AM05 run on MoW2Ta3(010) [Cmmm], 13.6 Å thick film finished: workfunction = 4.31 eV
DFT-PBEsol run on BeZnSe2 [Pmc21], (010) surface, 6.6 Å film finished: EA = 3.23 eV
hybrid DFT (HSE06) run on magnesium telluride [Fm-3m] finished: a-axis lattice constant = 5.924 Å, crystal density = 4.853 g/cm^3, mean distance to the closest neighbouring atom = 2.962 Å, avg. distance from Te to its 6 NNs = 2.962 Å [measured: MgTe (wurtzite, P63mc): density 3.85 g/cm³]
DFT-PBEsol run on Sc2LaNO2 [P-3m1] finished: electronic DOS in a window of about ±0.4 eV centered on the Fermi energy = 0.263 states/eV per atom
DFT-PBEsol run on Pt2Hf2S3Se5, substitutional As on the S site (site 1 of 3) in a sheet, site fraction 1/9 finished: total spin magnetic moment of the cell = 1 μ_B, highest spin magnetic moment among all atomic sites = 0.304 μ_B
HISS run on ordered Hf2.5Ti2.5Ge3 [Amm2], neutral vacant Ge site (site 3 of 4), 32-atom supercell finished: electronic DOS in a window of about ±0.4 eV centered on the Fermi energy = 0.446 states/eV per atom
DFT-PBEsol run on TiTa2NbC4 [P4/mmm], (110) surface, 11.0 Å film finished: γ_surf = 1.83 J/m²
DFT-PBEsol run on Mg2EuH6 [P4/mmm], substitutional Pb on the Mg site, site fraction 1/8 (remark: doubtful) finished: total spin magnetic moment of the cell = 27.85 μ_B, highest spin magnetic moment among all atomic sites = 6.637 μ_B